Calculated properties

| Formula | Case | Functional | Shortest Mo-Rh distance [Å] | Shortest Mo-Mo distance [Å] | Bader charge of the Mo solute [e] | Expansion normal to the boundary, relative to the clean one [Å] |
|---|---|---|---|---|---|---|
| Mo-doped Σ9 (221)[1-10] symmetric tilt grain boundary in fcc Rh | substituting for Rh, 4.62 solute atoms per nm² | r²SCAN | 2.63 | 2.69 | 0.94 | 0.04 |